Calculated properties

Bi2AuZr6 in P31m, neutral Au-on-Zr antisite defect (11-fold site), supercell size: 27 atoms by BLYP -> DOS near EF (about ±0.4 eV) 0.867 states/eV per atom
Y4AsTe3(100) surface in I4/mmm, 12.0 Å thin film by rev-vdW-DF2 -> work function Φ 3.4 eV
LaTeO4F(010) surface in C2/m, 7.6 Å thin film by PBEsol -> calculated Eg 3.0 eV
LaAs2(001) surface in P2_1/c, 15.2 Å thin film by HSE06 -> average nearest-neighbor distance 2.666 Å, vertical distance between the film's topmost and bottommost nuclei 13.50 Å, separation of the closest pair of atoms 2.471 Å
CoCuBaF6(100) surface in C2, 5.6 Å thin film by HSE06 -> calculated Eg 2.7 eV
Zr3Hf2S7Se3 in Cm, two-dimensional crystal, number of layers: 2 by HSE06+D3 -> valence band maximum below the vacuum level 6.5 eV
alpha-TiCl3 in R-3, sheet, 1 layer by r2SCAN+D3(BJ) (remark: doubtful: the cells may be in different spin or electronic states, so their differences needn't come from the stated change) -> maximum site-projected spin moment 0.880 Bohr magnetons
PtIn2 in Fm-3m, Si substituting for Pt, 25% Si by rSCAN -> DOS near EF (about ±0.4 eV) 0.288 states/eV per atom
Ti2HfC2(11-20) surface in R-3m, 4.7 Å thin film by HSE06 -> work function Φ 3.3 eV
PtTe in R-3m, substitutional Nb impurity at the Pt site, 1/14 substitution by r2SCAN -> DOS near EF (about ±0.4 eV) 0.444 states/eV per atom
CrMoV2(110) surface in Fm-3m, 12.6 Å thin film by r2SCAN+rVV10 -> surface energy 3.3 J/m2
hexagonal Sb2Te in P-3m1, substitutional Lu impurity at the Sb site (site 1 of 3), 1/24 substitution by MACE-MPA-0 (machine-learned potential) (remark: doubtful: it includes the strain energy of another functional's geometry) -> substitution energy E_sub -1.1 eV